## Ru₅MgSc₄ in #123
r2SCAN meta-GGA results
density: 7.35 g/cm³
energy above competing phases: 81 meV/atom
cohesive energy: 5.32 eV/atom
states at Fermi level: 0.92 per eV per atom